Calculated properties

CrSi2 [#70], (010) surface, 9.5 Å film; SCAN+rVV10 (remark: doubtful); net magnetic moment μ 0.27 μ_B/atom
PtCo5Al6 [Cmmm]; GAM; net magnetic moment μ 0.16 μ_B/atom